Simulation summary

With DFT-LDA, we obtain for Sb substituting for Ge (10-fold site) in HfTi3Ge2Si6 (space group C2) (1 in 6) a DOS within ~0.4 eV of EF of 0.343 states/eV per atom.